Simulation summary

[HSE06 ΔSCF on r2SCAN geometries] ZB GaAs, F_As, charge +2, atom: As with 4 Ga at 2.39 to 2.49 Å, 4.7 Å from the defect (remark: such values missed their lab check; one k-point can split like atoms by about 0.3 eV): As 3d core-level shift relative to the perfect crystal = 0.58 eV
[r2SCAN ΔSCF on HSE06 geometries] Al₂O₃ on arsenic-terminated (001) In₀.₅Ga₀.₅As, As atom (bonded to 1 Al at 2.47 Å, 1 As at 2.55 Å, 1 Ga at 2.55 Å and 1 In at 2.75 Å; 2.5 Å from the defect's centre; 1.1 Å into the In0.5Ga0.5As from the interface) at an As dangling bond (backed by one Al, one Ga and one In) (charge +1; 0.9 Å into the In0.5Ga0.5As from the interface) in a stack (remark: atoms' shifts narrowly missed their lab check; one small model of the interface; the alloy is an ordered stand-in; atoms move off their sites; the defect has rebonded away from its first site): As 3d core-level shift relative to the mean binding energy inside defect-free In₀.₅Ga₀.₅As = 0.59 eV
[PBEsol ΔSCF on r2SCAN geometries] quartz (SiO₂) (P3₂21), (Mg_Si–As_Si) defect complex, charge -1, atom: As with 4 O at 1.62 to 1.71 Å, part of the defect (remark: such values missed their lab check): As 3d XPS chemical shift vs. As on the Si site (q = +1) = -2.36 eV
[HSE06 ΔSCF on r2SCAN geometries] c-Si, (V_Si–As_Si) defect complex, charge +1, atom: As with 3 Si at 2.41 Å, part of the defect (remark: such values missed their lab check; one k-point can split like atoms by about 0.3 eV): As 3d XPS chemical shift vs. As on the Si site (q = +1) = -1.05 eV